Simulation summary

r2SCAN on r2SCAN+rVV10 geometries predicts that the reaction Si-N + HBr → Si-Br + H-N of one molecule with one Si-N bond in glassy Hf2Si2O5N2 (at one 1.78 Å bond picked for a low product and as typical, with the attacked Si bonded to 3 O and 1 N, and the leaving N to 3 Si at angles of 116° and 120° to the bond) (remark: not checked against measurements; a learned potential made the glass; other bonds change too; the search is unsure in glasses with a metal) has an energy of the molecule beside the bond before it reacts (relative to the free gas and the empty glass) of 2.93 eV.
PBE0-D3(BJ) on r2SCAN+rVV10 geometries gives the reaction Si-N + HBr → Si-Br + H-N of one molecule with one Si-N bond in amorphous SiOCN with 11% H (modelled as Si40O40N18C10H14) (at one 1.73 Å bond picked as typical, with the attacked Si bonded to 3 O and 1 N, and the leaving N to 3 Si at angles of 115° and 122° to the bond) (remark: not checked against measurements; the glass is a bond-switching model) an energy of the molecule beside the bond before it reacts (relative to the free gas and the empty glass) of -0.51 eV.
rev-vdW-DF2 on r2SCAN+rVV10 geometries predicts that the reaction Si-C + H2S → Si-SH + H-C of one molecule with one Si-C bond in hydrogenated amorphous silicon carbide (a-SiC:H, 42 at.% H, Si40C44H60 cell) (at one 1.86 Å bond picked as typical, with the attacked Si bonded to 1 H and 3 C, and the leaving C to 4 Si at angles of 95°, 104° and 109° to the bond) (remark: not checked against measurements; the glass is a bond-switching model) has an energy of the molecule beside the bond before it reacts (relative to the free gas and the empty glass) of 0.54 eV.
rev-vdW-DF2 on r2SCAN+rVV10 geometries gives the reaction Si-O + CH3OH → Si-OCH3 + H-O of one molecule with one Si-O bond in glassy Si2N2O (at one 1.64 Å bond picked as typical, with the attacked Si bonded to 1 O and 3 N, and the leaving O to 2 Si at an angle of 128° to the bond) (remark: not checked against measurements; a learned potential made the glass; other bonds change too) an energy of the molecule beside the bond before it reacts (relative to the free gas and the empty glass) of 0.65 eV.
PBE0-D3(BJ) on r2SCAN+rVV10 geometries gives the reaction Si-N + HCl → Si-Cl + H-N of one molecule with one Si-N bond in glassy Si4O5N2 (at one 1.73 Å bond picked as typical, with the attacked Si bonded to 2 O and 2 N, and the leaving N to 3 Si at angles of 107° and 129° to the bond) (remark: not checked against measurements; a learned potential made the glass) an energy of the molecule beside the bond before it reacts (relative to the free gas and the empty glass) of -0.46 eV.
PBE0-D3(BJ) on r2SCAN+rVV10 geometries gives the reaction Te-O + NH3 → Te-NH2 + H-O of one molecule with one Te-O bond in glassy TeO2 (at one 1.99 Å bond picked as typical, with the attacked Te bonded to 4 O, and the leaving O to 2 Te at an angle of 126° to the bond) (remark: not checked against measurements; a learned potential made the glass) an energy of the molecule beside the bond before it reacts (relative to the free gas and the empty glass) of -0.35 eV.
PBE0-D3(BJ) on r2SCAN+rVV10 geometries gives the reaction Si-O + H2 → Si-H + H-O of one molecule with one Si-O bond in ordinary-density a-SiO2 constructed with a bond-switching algorithm (at one 1.64 Å bond picked for a low product, with the attacked Si bonded to 4 O, and the leaving O to 2 Si at an angle of 143° to the bond) (remark: not checked against measurements; the glass is a bond-switching model) an energy of the molecule beside the bond before it reacts (relative to the free gas and the empty glass) of -0.15 eV.
rev-vdW-DF2 on r2SCAN+rVV10 geometries predicts that the reaction B-O + CH3OH → B-OCH3 + H-O of one molecule with one B-O bond in BPSG dielectric containing three boron and two phosphorus atoms per 14 silicon atoms (represented by Si28B6P4O75) (at one 1.36 Å bond picked as typical, with the attacked B bonded to 3 O, and the leaving O to 1 B and 1 Si at an angle of 139° to the bond) (remark: not checked against measurements; the glass is a bond-switching model; other bonds change too) has an energy of the molecule beside the bond before it reacts (relative to the free gas and the empty glass) of -0.32 eV.
r2SCAN+rVV10 gives the reaction W-O + H2S → W-SH + H-O of one molecule with one W-O bond in glassy WO3 (at one 1.7 Å bond picked for a low transition state, with the attacked W bonded to 4 O, and the leaving O to 1 W) (remark: not checked against measurements; a learned potential made the glass; other bonds change too; its cells are open ones, with large voids; the search is unsure in glasses with a metal) an energy of the molecule beside the bond before it reacts (relative to the free gas and the empty glass) of -0.81 eV.
r2SCAN+rVV10 gives the reaction Ge-Ge + HF → Ge-F + H-Ge of one molecule with one Ge-Ge bond in amorphous GeSe (at one 2.55 Å bond picked as typical, with the attacked Ge bonded to 2 Se and 2 Ge, and the leaving Ge to 3 Se and 1 Ge at angles of 105°, 115° and 132° to the bond) (remark: not checked against measurements; a learned potential made the glass) an energy of the molecule beside the bond before it reacts (relative to the free gas and the empty glass) of 0.25 eV.
r2SCAN+rVV10 gives the reaction P=O + H2 → P(H)-OH of one molecule with one P=O bond in phosphosilicate glass with one P to eight Si (modelled as Si32P4O74) (at one 1.45 Å bond picked for a low product, with the attacked P bonded to 4 O, and the double bond's O to 1 P) (remark: not checked against measurements; the glass is a bond-switching model) an energy of the molecule beside the bond before it reacts (relative to the free gas and the empty glass) of -0.11 eV.
r2SCAN+rVV10 gives the reaction Si-N + HBr → Si-Br + H-N of one molecule with one Si-N bond in silicon-rich hydrogenated amorphous silicon nitride (SiN:H) with 13% H (modelled as Si52N56H16) (at one 1.78 Å bond picked for a low transition state, with the attacked Si bonded to 3 N and 1 Si, and the leaving N to 3 Si at angles of 103° and 113° to the bond) (remark: not checked against measurements; the glass is a bond-switching model) an energy of the molecule beside the bond before it reacts (relative to the free gas and the empty glass) of -0.36 eV.
r2SCAN+rVV10 predicts that the reaction Zr-O + NH3 → Zr-NH2 + H-O of one molecule with one Zr-O bond in glassy Zr2Al2O7 (at one 2.17 Å bond picked for a low transition state, with the attacked Zr bonded to 7 O, and the leaving O to 1 Al and 2 Zr at angles of 99° and 138° to the bond) (remark: not checked against measurements; a learned potential made the glass; the search is unsure in glasses with a metal) has an energy of the molecule beside the bond before it reacts (relative to the free gas and the empty glass) of -0.25 eV.
r2SCAN+rVV10 gives the reaction Ti-O + H2 → Ti-H + H-O of one molecule with one Ti-O bond in glassy SrTiO3 (at one 1.98 Å bond picked for a low transition state, with the attacked Ti bonded to 5 O, and the leaving O to 3 Ti and 1 Sr at angles of 96°, 107° and 156° to the bond) (remark: not checked against measurements; a learned potential made the glass; other bonds change too; the search is unsure in glasses with a metal) an energy of the molecule beside the bond before it reacts (relative to the free gas and the empty glass) of 0.30 eV.
r2SCAN on r2SCAN+rVV10 geometries predicts that the reaction C-C + HBr → C-Br + H-C of one molecule with one C-C bond in a-C:H (36 at.% H, C96H54) (at one 1.57 Å bond picked as typical, with the attacked C bonded to 1 H and 3 C, and the leaving C to 4 C at angles of 98°, 104° and 121° to the bond) (remark: not checked against measurements; the glass is a bond-switching model) has an energy of the molecule beside the bond before it reacts (relative to the free gas and the empty glass) of 1.79 eV.
r2SCAN on r2SCAN+rVV10 geometries gives the reaction B-N + H2S → B-SH + H-N of one molecule with one B-N bond in trigonally bonded (sp²) a-BN (at one 1.46 Å bond picked as typical, with the attacked B bonded to 3 N, and the leaving N to 3 B at angles of 121° and 129° to the bond) (remark: not checked against measurements; the glass is a bond-switching model) an energy of the molecule beside the bond before it reacts (relative to the free gas and the empty glass) of -0.12 eV.
PBE0-D3(BJ) on r2SCAN+rVV10 geometries gives the reaction S-S + HCl → S-Cl + H-S of one molecule with one S-S bond in glassy GeS2 (at one 2.06 Å bond picked as typical, with the attacked S bonded to 1 S and 1 Ge, and the leaving S to 1 S and 1 Ge at an angle of 95° to the bond) (remark: not checked against measurements; a learned potential made the glass) an energy of the molecule beside the bond before it reacts (relative to the free gas and the empty glass) of -0.20 eV.
r2SCAN on r2SCAN+rVV10 geometries predicts that the reaction Zr-O + NH3 → Zr-NH2 + H-O of one molecule with one Zr-O bond in glassy ZrSiO4 (at one 2.19 Å bond picked as typical, with the attacked Zr bonded to 7 O, and the leaving O to 1 Si and 2 Zr at angles of 102° and 105° to the bond) (remark: not checked against measurements; a learned potential made the glass; other bonds change too; the search is unsure in glasses with a metal; includes a lasting rearrangement of the glass) has an energy of the molecule beside the bond before it reacts (relative to the free gas and the empty glass) of 0.53 eV.
r2SCAN+rVV10 gives the reaction Si-Si + HCl → Si-Cl + H-Si of one molecule with one Si-Si bond in a-Si:H with 10 at.% H (H12Si108 model) (at one 2.41 Å bond picked as typical, with the attacked Si bonded to 4 Si, and the leaving Si to 4 Si at angles of 90°, 107° and 118° to the bond) (remark: not checked against measurements; a learned potential made the glass; some cells of the glass have a lower form) an energy of the molecule beside the bond before it reacts (relative to the free gas and the empty glass) of 0.33 eV.
PBE0-D3(BJ) on r2SCAN+rVV10 geometries gives the reaction As-Se + NH3 → As-NH2 + H-Se of one molecule with one As-Se bond in glassy As2Se3 (at one 2.43 Å bond picked for a low transition state and for a low product, with the attacked As bonded to 3 Se, and the leaving Se to 2 As at an angle of 91° to the bond) (remark: not checked against measurements; a learned potential made the glass) an energy of the molecule beside the bond before it reacts (relative to the free gas and the empty glass) of -0.31 eV.
PBE0-D3(BJ) on r2SCAN+rVV10 geometries predicts that the reaction Si-OH + HBr → Si-Br + H2O of one molecule with one Si-OH bond in amorphous SiO2 with one OH group per six Si atoms (Si36O75H6 model) (at one 1.61 Å bond picked for a low transition state, with the attacked Si bonded to 4 O, and the leaving O to 1 H and 1 Si at an angle of 125° to the bond) (remark: not checked against measurements; the glass is a bond-switching model) has an energy of the molecule beside the bond before it reacts (relative to the free gas and the empty glass) of -0.17 eV.
r2SCAN on r2SCAN+rVV10 geometries predicts that the reaction Na-O + NH3 → Na-NH2 + H-O of one molecule with one Na-O bond in glassy Na2Si2O5 (at one 2.27 Å bond picked for a low transition state, with the attacked Na bonded to 4 O, and the leaving O to 1 Si and 3 Na at angles of 88°, 120° and 139° to the bond) (remark: not checked against measurements; a learned potential made the glass; other bonds change too; the search is unsure in glasses with a metal; includes a lasting rearrangement of the glass) has an energy of the molecule beside the bond before it reacts (relative to the free gas and the empty glass) of -0.62 eV.
PBE0-D3(BJ) on r2SCAN+rVV10 geometries predicts that the reaction Si-C + H2S → Si-SH + H-C of one molecule with one Si-C bond in OSG network (SiCOH) of composition Si32C16O48H32 whose bridging units are 25% CH2 (at one 1.84 Å bond picked as typical, with the attacked Si bonded to 3 O and 1 C, and the leaving C to 2 H and 2 Si at angles of 110°, 110° and 110° to the bond) (remark: not checked against measurements; the glass is a bond-switching model) has an energy of the molecule beside the bond before it reacts (relative to the free gas and the empty glass) of -0.52 eV.
r2SCAN on r2SCAN+rVV10 geometries predicts that the reaction Si-CH3 + CH3OH → Si-OCH3 + CH4 of one molecule with one Si-CH3 bond in porous carbon-doped oxide (SiCOH) with a methyl-to-silicon ratio of 2:3 (Si27C18O45H54 supercell) (at one 1.85 Å bond picked for a low product, with the attacked Si bonded to 3 O and 1 C, and the leaving C to 3 H and 1 Si at angles of 111°, 111° and 112° to the bond) (remark: not checked against measurements; the glass is a bond-switching model) has an energy of the molecule beside the bond before it reacts (relative to the free gas and the empty glass) of -0.24 eV.
r2SCAN+rVV10 gives the reaction Al-O + NH3 → Al-NH2 + H-O of one molecule with one Al-O bond in glassy Al2SiO5 (at one 1.72 Å bond picked for a low transition state and for a low product, with the attacked Al bonded to 4 O, and the leaving O to 2 Al at an angle of 169° to the bond) (remark: not checked against measurements; a learned potential made the glass; other bonds change too; the search is unsure in glasses with a metal) an energy of the molecule beside the bond before it reacts (relative to the free gas and the empty glass) of -1.80 eV.
r2SCAN on r2SCAN+rVV10 geometries gives the reaction Ga-O + HF → Ga-F + H-O of one molecule with one Ga-O bond in glassy Ga2O3 (at one 1.84 Å bond picked as typical, with the attacked Ga bonded to 5 O, and the leaving O to 3 Ga at angles of 99° and 129° to the bond) (remark: not checked against measurements; a learned potential made the glass; other bonds change too; the search is unsure in glasses with a metal) an energy of the molecule beside the bond before it reacts (relative to the free gas and the empty glass) of -0.58 eV.
r2SCAN+rVV10 predicts that the reaction Si-CH3 + H2S → Si-SH + CH4 of one molecule with one Si-CH3 bond in methyl-terminated OSG (SiCOH) with Me/Si ≈ 0.33 (Si30C10O55H30 cell) (at one 1.84 Å bond picked for a low product, with the attacked Si bonded to 3 O and 1 C, and the leaving C to 3 H and 1 Si at angles of 110°, 111° and 112° to the bond) (remark: not checked against measurements; the glass is a bond-switching model) has an energy of the molecule beside the bond before it reacts (relative to the free gas and the empty glass) of -0.44 eV.
r2SCAN on r2SCAN+rVV10 geometries gives the reaction Zr-O + HBr → Zr-Br + H-O of one molecule with one Zr-O bond in glassy ZrO2 (at one 2.18 Å bond picked as typical, with the attacked Zr bonded to 7 O, and the leaving O to 3 Zr at angles of 102° and 103° to the bond) (remark: not checked against measurements; a learned potential made the glass; other bonds change too; the search is unsure in glasses with a metal) an energy of the molecule beside the bond before it reacts (relative to the free gas and the empty glass) of 4.54 eV.
r2SCAN on r2SCAN+rVV10 geometries predicts that the reaction Nb-O + NH3 → Nb-NH2 + H-O of one molecule with one Nb-O bond in amorphous Nb2O5 (at one 1.84 Å bond picked for a low transition state, with the attacked Nb bonded to 5 O, and the leaving O to 2 Nb at an angle of 132° to the bond) (remark: not checked against measurements; a learned potential made the glass; other bonds change too; the search is unsure in glasses with a metal) has an energy of the molecule beside the bond before it reacts (relative to the free gas and the empty glass) of -1.13 eV.
r2SCAN on r2SCAN+rVV10 geometries gives the reaction Si-O + H2S → Si-SH + H-O of one molecule with one Si-O bond in fluorosilicate glass (SiOF) with 7 atomic percent fluorine (model composition Si36F8O68) (at one 1.63 Å bond picked for a low product, with the attacked Si bonded to 4 O, and the leaving O to 2 Si at an angle of 128° to the bond) (remark: not checked against measurements; the glass is a bond-switching model) an energy of the molecule beside the bond before it reacts (relative to the free gas and the empty glass) of 0.35 eV.
r2SCAN+rVV10 gives the reaction Si-O + NH3 → Si-NH2 + H-O of one molecule with one Si-O bond in glassy CaMgSi2O6 (at one 1.68 Å bond picked as typical, with the attacked Si bonded to 4 O, and the leaving O to 2 Si and 1 Mg at angles of 96° and 126° to the bond) (remark: not checked against measurements; a learned potential made the glass; other bonds change too; the search is unsure in glasses with a metal; includes a lasting rearrangement of the glass) an energy of the molecule beside the bond before it reacts (relative to the free gas and the empty glass) of 1.02 eV.
r2SCAN on r2SCAN+rVV10 geometries predicts that the reaction Si-C + HCl → Si-Cl + H-C of one molecule with one Si-C bond in hydrogen-free a-SiOC containing 9 at.% carbon (Si42C10O64 cell) (at one 1.89 Å bond picked as typical, with the attacked Si bonded to 2 O and 2 C, and the leaving C to 4 Si at angles of 84°, 103° and 112° to the bond) (remark: not checked against measurements; the glass is a bond-switching model) has an energy of the molecule beside the bond before it reacts (relative to the free gas and the empty glass) of 1.81 eV.